Calculated properties

monolayer SnS2 on a polar monolayer of α-In2Se3-type In2Te3, 2×2 on √3×√3 cells, rotated by 30°, the polar layer strained to fit, as the polar layer's dipole switches from away from SnS2 to toward it by rev-vdW-DF2 (remark: not checked against measurements; rough, as the gap is nearly or fully closed; sensitive to the choice of valence shells) -> energy difference per unit area (final minus initial) -0.90 meV Å⁻²
H-WTe2 monolayer on polar monolayer Ga2S3 with the α-In2Se3 structure, 1×1 on 1×1 cells, the polar layer strained to fit, as the polar layer's dipole switches from away from H-WTe2 to toward it by optB86b-vdW (remark: not checked against measurements; rough, as the gap is nearly or fully closed; sensitive to the choice of valence shells) -> energy difference per unit area (final minus initial) 1.80 meV Å⁻²